crystal; case; functional; remark; log10(k/s⁻¹) at 100 °C; log10(k/s⁻¹) at 200 °C; log10(k/s⁻¹) at 300 °C; log10(k/s⁻¹) at 400 °C
amorphous SiO₂ surface bearing 4.1 OH groups per nm²; "reaction O-H* + O-GeH3* → (O)2GeH2* + H2 (later ligand exchange; following O-H* + Ge2H6 → O-GeH3* + GeH4; the grafted Ge is bonded to one O of the surface; GeH3 = germyl), 1.45 nm² cell"; transition-state theory on RPBE//r²SCAN+rVV10; "r2SCAN+rVV10 missed its lab check on barriers; may be largely strain; one patch of a glass that a learned potential made"; -15.1; -9.4; -5.8; -3.2